Simulation summary

According to rev-vdW-DF2, Al(N(CH3)2)3 adsorbed on Al-terminated RuAl(100) precovered with 1.9 Me-amd per nm² (1.61 nm² cell, Me-amd: N,N'-dimethylacetamidinate) has a shortest interfacial Al–Ru bond, adsorbate Al to surface Ru of 2.62 Å, a shortest aluminum-aluminum bond from adsorbate to surface of 2.68 Å, a shortest interfacial N–Al bond, adsorbate N to surface Al of 2.03 Å, a d_max(Al-N) within the adsorbate of 2.02 Å and a d_max(C-N) within the adsorbate of 1.47 Å.